Computed values

Formula; Case; Theory; Remark; Desorption energy of the gas-phase product [eV]
α-cristobalite SiO2(101) with 4.9 × 10¹⁴ NH2 cm⁻²; etch step (*O)3Si(NH2) + HF(g) + H2O(g) → (*O)2SiF(NH2) + *OH + H2O(g) (HF breaking the Si-O back bond, with H2O as the proton's relay), 1.63 nm² slab model; RPBE//r2SCAN+rVV10; "not checked against measurements; a better way to the gas may need less; the surface is metastable, as it has a lower form"; 0.27
β-Si3N4(0001) with NH2 and NH coverages of 6.0 and 6.0 nm⁻²; "etch step (*N)SiF3 + CHF3(g) → *N(CHF2) + SiF4(g) (CHF3 breaking the last Si-N back bond; once the site has reacted with 2 HF), 1.50 nm² slab model"; HSE06-D3(BJ)//r2SCAN+rVV10; "not checked against measurements; a better way to the gas may need less"; 0.36